Simulation summary

PBEsol on HSE06 geometries predicts that a silicon–scandium defect pair (Si_Hf–Sc_Hf) in o-HfO2 (Pca21, No. 29) (charge -2, spin 1/2, about C1 symmetry, nucleus: O with 1 Si at 1.68 Å and 2 Hf at 2.17 to 2.22 Å, 1.68 Å from the atom with the most spin) (remark: the electron may be partly the host's own) has a ¹⁷O isotropic hyperfine coupling constant of -65.9 MHz, a ¹⁷O anisotropic HFCC A_aniso (A∥ = A_iso + 2A_aniso) of -10.0 MHz and a Voronoi spin population of the atom of 0.066 electrons.